V4AlSnC2 (space group P-6m2)
functional: PBEsol
second-order elastic constant C33: 308.3 GPa
second-order elastic constant C44: 130.2 GPa
Poisson's ratio (Hill): 0.229
isotropic aggregate V_P: 7.316 km s⁻¹
polycrystalline shear wave velocity: 4.340 km s⁻¹
Debye characteristic temperature from elastic data: 618.7 K

LiCdBO3 (space group P-1)
functional: r2SCAN
formation energy per atom: -2.15 eV/atom